When orthorhombic TlGaTeSe in Ima2 is calculated with WC, the highest zone-centre vibration of the computed cell is 253.0 cm⁻¹.
We ran PBEsol on a neutral vacant O site (next to 1 Hf, 1 Sn and 1 Ti) in orthorhombic Hf$_{2}$TiSnO$_{8}$ in Immm (24 atoms/cell) and found that its mean outward shift of the defect site's first shell of neighbours is -0.028 Å and its largest shift of a host atom is 0.783 Å.
When a neutral W antisite on the Nb site in hexagonal NbWS$_{4}$ in P-6m2 (24 atoms/cell) is calculated with PBE+D3(BJ), the mean outward shift of the defect site's first shell of neighbours is -0.036 Å and the largest shift of a host atom is 0.048 Å.
When Pb incorporated on the Li sublattice in cubic Pd$_{3}$Li in Pm-3m (1/8 substitution) is calculated with revPBE, the density of states within about 0.4 eV of the Fermi level is 0.854 states/eV per atom.
We ran LAK on monoclinic InGaO3 in C2/m (remark: doubtful: it includes the strain energy of another functional's geometry) and found that its energy of formation is -2.12 eV per atom.
When the (100) surface of WMoSi4 in C2/m (12.1 Å film) is calculated with PBEsol, the density of states within about 0.2 eV of the Fermi level is 0.447 states/eV per atom.
We ran PBE on a freestanding sheet of monoclinic MoReS$_{4}$ in Cm (N = 2 layers) and found that its work function is 4.40 eV.
When a (10-10) slab of wurtzite gallium antimonide in P6$_{3}$mc (11.4 Å thick film) is calculated with PBE, the ionization potential is 4.51 eV. In the lab, GaSb (F-43m) shows an ionisation energy of 4.76 eV.
We ran PBE on a (010) slab of orthorhombic CoNiF$_{4}$ in Cmmm (13.3 Å thick film) and found that its largest spin moment on one atom is 2.719 μB.
When Ca3MgOF6 in Pmn21 is calculated with PBEsol, the mean electron mass is 0.53 electron masses.
When a (111) slab of germanium-I (16.6 Å slab, dangling bonds saturated with H) is calculated with PBEsol, the ionization potential is 4.39 eV.
When Mn incorporated on the Ti sublattice (site 1 of 3) in rhombohedral Ti$_{3}$NbCN$_{3}$ in R3m (1/12 substitution) is calculated with r2SCAN (remark: doubtful: it includes the strain energy of another functional's geometry), the substitution energy is 2.92 eV.
We ran r2SCAN on a (100) slab of orthorhombic TaMoC$_{2}$ in Imm2 (4.4 Å thick film) and found that its work function is 4.10 eV.
We ran mBJ on cubic SrF2 in Fm-3m and found that its calculated widest gap near the Fermi level is 10.85 eV and its calculated gap between filled and empty levels is 10.85 eV.
We ran PBE on a neutral vacant Si site (next to 4 Si) in tetragonal Si$_{3}$C in P-4m2 (32-site supercell, μ_C at the C-rich limit) and found that its defect formation energy is -0.42 eV.
When Cd2HgS2Te in P3m1 is calculated with r2SCAN, the lattice constant a is 4.321 Å and the lattice constant c is 10.63 Å.